First-principles data

r2SCAN run on VTl2NaO4 in #44 finished: total magnetic moment per atom = 0.0 μB per atom
r2SCAN+rVV10 run on Pt2Pb in I4/mmm finished: total magnetic moment per atom = 0.0 μB per atom